Simulation summary

With revTPSS, we obtain for Ca3ScNSb2 [Immm] a density of states within about 0.2 eV of the Fermi energy of 0.025 states/eV per atom.
With HSE12s, we obtain for Bi₂Zn₃ [P-3m1, trigonal] a density of states within about 0.2 eV of the Fermi energy of 0.281 states/eV per atom.
With r2SCAN meta-GGA, we obtain for ZrTa4Mo [Amm2] a density of states within about 0.2 eV of the Fermi energy of 1.272 states/eV per atom.
With HSE06 hybrid DFT, we obtain for GeS₂SnTe₂ [P-3m1, trigonal] a density of states within about 0.2 eV of the Fermi energy of 0.320 states/eV per atom.